Zn diffusion along the coincidence interface of Rh(111) with Al-terminated α-Al2O3(0001), matched at 3:1 surface cells, rotated by 30°, Al2O3 strained by -2.2% and -2.2% | RPBE (remark: the same calculation in r2SCAN missed its lab check; an idealized interface; the cell's two interfaces act on each other across the thin layer) | relative energy of substitutional Zn, referenced to the most stable Zn state there 0.00 eV | energy difference between the substitutional Zn–vacancy pair on Rh sites and the most stable state of Zn there 0.33 eV
Zn diffusion along the Σ5 (210)[001] symmetric tilt grain boundary in bcc Mo | GGA-PBEsol (remark: the same calculation in r2SCAN missed its lab check) | relative energy of substitutional Zn, referenced to the most stable Zn state there 0.00 eV | energy difference between the substitutional Zn–vacancy pair on Mo sites and the most stable state of Zn there 0.58 eV | energy of the Zn interstitial/interstitialcy relative to the lowest-energy Zn configuration there 1.48 eV